Simulation summary

hybrid DFT (HSE06) predicts that In on Ga's site next to Li on Ga's site in beta-Ga2O3 (C2/m) (remark: shallow levels aren't counted) has a lowest charge at which the defect is stable of -2 e.

r2SCAN with HSE06 band edges predicts that O(i) in LaY7O12 (lanthanum yttrium oxide) (C2/c, #15) (defect formation energy minimized over growth conditions) has a charge-state +1 formation energy (EF at the VB maximum) of 1.03 eV, a charge-state 0 formation energy (EF at the VB maximum) of 1.83 eV, a charge-state -1 formation energy (EF at the VB maximum) of 3.84 eV and a charge-state -2 formation energy (EF at the VB maximum) of 5.57 eV.